Within PET-MAD, by classical dynamics, Co$_2$V$_5$B$_{12}$ [Immm] (element: Co, temperature: 1200, vacancies: 2) (remark: an upper limit) is found to have a log10 of Co's tracer diffusion coefficient (or its upper limit) at 1200 K with 2% of its sites empty, in dynamics under a universal potential of -7.45 cm²/s.